First-principles data

The (010) surface of Ti2TaNb3 (P-1) (16.0 Å film) was studied in HSE06, where its vacuum work function equals 3.64 eV.
A (001) film of Sc2Ti2CBi2 (about 15 Å thick (on the ordered crystal's own axes)) was studied in PBEsol, where its vacuum work function equals 3.17 eV.
Within HSE06, the (110) surface of cubic MgAgSn (F-43m) (13.7 Å film) is found to have a vacuum work function of 4.24 eV.
Within r²SCAN+rVV10, the (100) surface of tetragonal Co8Sn (I4/mmm) (11.3 Å film) is found to have a vacuum work function of 4.27 eV.
The (100) surface of monoclinic Ta2Mo (C2/m) (8.0 Å film) was studied in r²SCAN, where its vacuum work function equals 3.93 eV.
Within LDA, the (10-10) surface of hexagonal MgSc2N (P6_3/mmc) (5.5 Å film) is found to have a vacuum work function of 3.22 eV.
Within SCAN+rVV10, the (110) surface of ScSbSe (P4/nmm) (5.4 Å film) is found to have a vacuum work function of 3.51 eV.
The (110) surface of CaSc4Zn5 (P4/mmm) (4.7 Å film) was studied in PBEsol, where its vacuum work function equals 3.46 eV.
Within PBEsol, the (10-10) surface of trigonal Ti6In2N (P-3m1) (20.4 Å film) is found to have a vacuum work function of 4.21 eV.
Within PBEsol, the (110) surface of TaNbW2 (P4/mmm) (11.3 Å film) is found to have a vacuum work function of 4.75 eV.
A sheet of monoclinic TiSnSe2Te2 (P2/m) (1 layer) was studied in r²SCAN+D3(BJ) (remark: doubtful), where its vacuum work function equals 5.46 eV.
The (001) surface of orthorhombic Pb2SnS3 (Immm) (6.2 Å film) was studied in HSE12s, where its vacuum work function equals 3.79 eV.